Calculated properties

[PBEsol on HSE06 geometries] zinc-blende Si₀.₅Ge₀.₅, chromium in an interstitial position, an ordered alloy, charge +1, spin 5/2, about Td symmetry, nucleus: Si with 4 Ge at 2.40 Å, 4.62 Å from the atom with the most spin, mean of 12 alike (remark: the isotropic part lacks core polarization): ²⁹Si a_iso = -3.61 MHz, anisotropic part b of the silicon-29 hyperfine interaction (where A∥ = a + 2b) = -0.17 MHz
[r2SCAN on r2SCAN+rVV10 geometries] clean Mo(110) surface, surface Mo atom (bonded to 10 Mo, and to N of the adsorbate; 0.1 Å above the adsorbate-free surface's top heavy atom) beside intact adsorbed tBuNH2, 0.89 nm⁻² coverage: Mo Bader charge (ground state) = 0.20 e, Bader charge on core-ionised Mo, counting the hole's positive charge = -0.24 e
[PBEsol ΔSCF on HSE06 geometries] SiO₂/Si(110) stack, O atom (bonded to 1 B at 1.36 Å and 1 Si at 1.62 Å with an angle of 130°; bonded to the added B; 5.2 Å into the amorphous SiO2 from the interface) at a Si dangling bond (backed by three O) with B in place of the Si (charge 0; 4.1 Å into the amorphous SiO2 from the interface) in a stack (remark: atoms' shifts narrowly missed their lab check; one small model of the interface): ΔBE(O 1s) vs. the interior mean of defect-free amorphous SiO₂ = 0.12 eV, O 1s binding energy shift due to initial-state effects, relative to the line averaged over the interior of the amorphous SiO₂ before the defect is introduced = 0.05 eV, O 1s binding energy shift arising from final-state effects, relative to the average line inside the amorphous SiO₂ in the absence of the defect = 0.07 eV
[r2SCAN+rVV10] GaMe3 adsorbed on hydroxylated monoclinic ZrO2(001), with 7.5 bridging OH per nm², molecular adsorbate, areal density 0.93 nm⁻²: length of the shortest adsorbate-to-surface Ga-O bond = 2.06 Å, maximum change in Ga–C bond length upon adsorption = 0.046 Å
[LAK on r2SCAN geometries] amorphous In-Ga mixed oxide with a molar In-to-Ga ratio of 1:2, Ga atom (bonded to 4 O; 3.89 Å from the defect) at an O vacancy (charge 0; the missing O was bonded to 1 In and 2 Ga; nearest metals Ga at 1.6 Å, In at 1.7 Å, Ga at 1.9 Å, Ga at 3.0 Å and Ga at 3.4 Å) (remark: such values missed their lab check; a learned potential made the glass; the sign means little, as η is near 1): ⁷¹Ga quadrupole coupling C_Q (eQV_zz/h) = -15.5 MHz
[rev-vdW-DF2//r2SCAN+rVV10] clean α-Al₂O₃(0001) surface, etch step CH3Cl(g) → CH3 (on 1 O) + Cl (on 1 Al), with the surface's O-Al and O-Al formed (CH3Cl breaking its C-Cl bond), simulation cell with a 1.37 nm² cross-section parallel to the surface (remark: not checked against measurements): Ea from the adsorbed state = 1.08 eV, TS energy relative to separated reactants = 0.24 eV, reverse barrier = 1.91 eV
[HSE06] beta-Ga2O3 (C2/m), Re on Ga's site, on the Ga site with 6 O neighbours at a mean 2.00 Å, net spin 2 μB at charge +2 and 3 μB at charge +1: charge-state transition level (2+/+) referenced to the VBM = 1.79 eV, charge-state transition level (2+/+) under the CBM = 2.42 eV
[HSE06] hexagonal La2O3 (P-3m1), Hf on La's site next to N on O's site, charge +1, spin 1/2, on the O site with 6 La at a mean 2.73 Å, about C1 symmetry, nucleus: N with 1 Hf at 2.32 Å, 1 O at 2.63 Å and 5 La at 2.65 to 3.28 Å, part of the defect and with the most spin (remark: this charge is never the stable one): nitrogen-14 hyperfine interaction tensor eigenvalue closest to zero = -18.3 MHz, principal component of A(¹⁴N) with the second-largest magnitude = -19.1 MHz, largest-magnitude principal value of the ¹⁴N hyperfine tensor = 88.3 MHz, core spin-polarisation contribution to the ¹⁴N Fermi contact term = -37.3 MHz